DFT results

r²SCAN+U run on V5O12 in P21/c, monoclinic (remark: the magnetic order is undecided) finished: total magnetic moment per atom = 0.06 μB per atom
r2SCAN meta-GGA run on MgRu2Si in Cmcm, orthorhombic finished: total magnetic moment per atom = 0.00 μB per atom
r²SCAN+rVV10 run on Ca16Mg7FeBi16 in P1, triclinic finished: total magnetic moment per atom = 0.00 μB per atom
r²SCAN+rVV10 run on Sr2CuSn6 in Amm2, orthorhombic finished: total magnetic moment per atom = 0.00 μB per atom
r2SCAN meta-GGA run on Y4AsSe3 in I4/mmm, tetragonal finished: total magnetic moment per atom = 0.00 μB per atom
HSE06 hybrid DFT run on Pb8Ti7SnO32 in Fmm2, orthorhombic finished: total magnetic moment per atom = 0.00 μB per atom
r2SCAN meta-GGA run on Sc11Os4 in Fm-3m finished: total magnetic moment per atom = 0.00 μB per atom
r²SCAN+rVV10 run on Ag2HgGeSe3S in Cm, monoclinic finished: total magnetic moment per atom = 0.00 μB per atom